| Crystal | Space group | System | Method | Remark | Work function [eV] | experimental value |
|---|---|---|---|---|---|---|
| In1 Pd2 Y2 | - | (100) slab, roughly 8 angstroms thick | DFT (LDA) | - | 3.42 | - |
| Al1 Cu1 Pd1 Zn1 | F-43m, no. 216 | (110) surface, d_slab = 4.2 Å | DFT-r2SCAN | doubtful: the k-mesh, or the interpolation on it, may be too coarse | 4.66 | - |
| Au1 In1 Y1 | P-62m, no. 189 | (10-10) surface, d_slab = 13.2 Å | DFT (LDA) | - | 3.27 | - |
| Hf3Zr2N4 | C2/m | (110) surface, 6.0 Å film | DFT-r2SCAN | - | 3.48 | - |
| Au1 Ni1 Sn6 | R-3, no. 148 | (10-10) surface, d_slab = 3.7 Å | TM | - | 4.36 | - |
| Al2 Co1 Hf1 | Cmcm, no. 63 | (001) surface, d_slab = 16.5 Å | DFT-HSE06 | - | 3.99 | - |
| Ti3 V1 | Cmcm, no. 63 | (001) surface, d_slab = 8.5 Å | DFT-PBEsol | - | 4.29 | - |
| MgNbRuAl | F-43m | (110) surface, 8.8 Å film | HISS | - | 4.23 | - |
| Al | I4/mmm, no. 139 | (110) surface, d_slab = 4.0 Å | AM05 | - | 4.14 | Al (fcc, Fm-3m): work function 4.28 eV ((110) face) |
| Ag2 Ba1 In1 Mg1 | I-4m2, no. 119 | (100) surface, d_slab = 6.8 Å | GAM | - | 3.11 | - |
| Al4 Ir2 Rh1 Ti1 | R-3m, no. 166 | (11-20) surface, d_slab = 8.5 Å | DFT-PBEsol | not the ground state | 4.61 | - |
| FeCo3Pd2 | P-3m1 | (11-20) surface, 7.8 Å film | DFT-r2SCAN | - | 4.40 | - |
| Ir1 Ni1 Y2 | P21/m, no. 11 | (010) surface, d_slab = 8.1 Å | TM | - | 3.45 | - |
| Ag1 Ga1 Zn1 | - | (11-20) slab, ~9 Å thick, outermost Ag replaced by Au | BEEF-vdW | - | 4.66 | - |
| AgZn2Ga | R3m | (11-20) surface, 4.4 Å film | DFT-r2SCAN | - | 4.34 | - |
| Ti3Cu2Al4 | C2/m | (110) surface, 11.2 Å film | HLE17 | - | 4.46 | - |